First-principles data

Task: estimate the OFR2 result for alpha-Ta2C [P-3m1, No. 164].
Answer: density of states N(E) averaged over approximately EF ± 0.2 eV 0.243 states/eV per atom